Within DFT-PBEsol, a 2D slab of Bi3InTe6 is found to have a ⟨dNN⟩ of 3.012 angstrom, a vertical height h between the lowest and highest atoms of 7.435 angstrom, a length of lattice vector a of 4.316 angstrom, a b lattice parameter of 7.458 angstrom and an In-site bond length averaged over the 6 nearest neighbours of 3.018 angstrom.

RuCoNi2Si8 (R-3m) (+3.6% biaxial strain in the (11-20) plane, other dimensions held) was studied in DFT-PBE, where its ⟨dNN⟩ equals 2.401 angstrom, its smallest first-neighbour distance of silicon equals 2.363 angstrom and its first-shell Si bond distance (max.) equals 3.090 angstrom.

Within DFT-PBEsol, RhCo4Ni (P3m1) (under uniaxial strain of +2.25% in the [1-100] direction, other dimensions fixed) is found to have a ⟨dNN⟩ of 2.453 angstrom, a smallest first-neighbour distance of rhodium of 2.517 angstrom and a first-shell Rh bond distance (max.) of 2.615 angstrom.

Within rev-vdW-DF2, Sn2Ge2SSe3 (Pm) (+2.4% biaxial strain in (001), no Poisson relaxation) is found to have a ⟨dNN⟩ of 2.645 angstrom, a smallest first-neighbour distance of sulfur of 2.421 angstrom and a first-shell S bond distance (max.) of 2.556 angstrom.

Within DFT (LDA), BaLaTi2O6 (Fm-3m) (+1.12% shear strain between [001] and [110]) is found to have a ⟨dNN⟩ of 2.111 angstrom, a smallest first-neighbour distance of lanthanum of 2.749 angstrom and a first-shell La bond distance (max.) of 2.771 angstrom.

Within DFT (r2SCAN), HfZr2TiN4 (C2/m) (under uniaxial strain of +2% in the [001] direction, other dimensions fixed) is found to have a ⟨dNN⟩ of 2.229 angstrom, a smallest first-neighbour distance of hafnium of 2.223 angstrom and a first-shell Hf bond distance (max.) of 2.236 angstrom.

Within DFT-PBE, a sheet of GeInSbTe4 (on the lattice of GeBiSbTe4) is found to have a ⟨dNN⟩ of 2.962 angstrom, a vertical height h between the lowest and highest atoms of 10.79 angstrom and an In-site bond length averaged over the 6 nearest neighbours of 3.046 angstrom.

Within DFT-PBEsol, a 2D slab of CuO (uniaxial strain εyy = +2.4%, y in-plane and ⊥ shortest lattice vector) is found to have a ⟨dNN⟩ of 1.913 angstrom, a vertical height h between the lowest and highest atoms of 0.476 angstrom, a smallest first-neighbour distance of copper of 1.913 angstrom, a first-shell Cu bond distance (max.) of 1.969 angstrom and a resulting in-plane strain in the transverse direction of -1.247 %.

Within rev-vdW-DF2, orthorhombic GeS (Pnma) (+2.4% biaxial strain in the (100) plane, other dimensions held) is found to have a ⟨dNN⟩ of 2.456 angstrom, a smallest first-neighbour distance of germanium of 2.456 angstrom and a first-shell Ge bond distance (max.) of 2.490 angstrom.

Within DFT-PBE, MoN (P-6m2) (using the NbN cell parameters) is found to have a ⟨dNN⟩ of 2.235 angstrom and a Mo-site bond length averaged over the 6 nearest neighbours of 2.235 angstrom.

Within DFT-PBEsol, GaInN2 (Cm) (on the lattice of ScInN2) is found to have a ⟨dNN⟩ of 2.083 angstrom and a Ga-site bond length averaged over the 6 nearest neighbours of 2.257 angstrom.

Within DFT-PBEsol, a 2D slab of TiMoSe2Te2 (using the WMoSe2Te2 cell parameters) is found to have a ⟨dNN⟩ of 2.591 angstrom, a vertical height h between the lowest and highest atoms of 3.769 angstrom and a Ti-site bond length averaged over the 8 nearest neighbours of 2.775 angstrom.

Ti3C2Ge MAX phase (under uniaxial strain of -3% in the [1-100] direction, other dimensions fixed) was studied in DFT-PBEsol, where its ⟨dNN⟩ equals 2.169 angstrom, its smallest first-neighbour distance of titanium equals 2.044 angstrom and its first-shell Ti bond distance (max.) equals 2.166 angstrom.

InGaAlP3 (Imm2) (+2% biaxial strain in the (001) plane, other dimensions held) was studied in DFT-PBE, where its ⟨dNN⟩ equals 2.455 angstrom, its smallest first-neighbour distance of aluminum equals 2.424 angstrom and its first-shell Al bond distance (max.) equals 2.433 angstrom.

cubic MoC (using the NbC cell parameters) was studied in DFT-PBEsol, where its ⟨dNN⟩ equals 2.224 angstrom and its Mo-site bond length averaged over the 6 nearest neighbours equals 2.224 angstrom.

Within DFT-PBEsol, TiOF (R-3m) (+1% biaxial strain in (0001), no Poisson relaxation) is found to have a ⟨dNN⟩ of 2.091 angstrom, a smallest first-neighbour distance of oxygen of 2.015 angstrom and a first-shell O bond distance (max.) of 2.059 angstrom.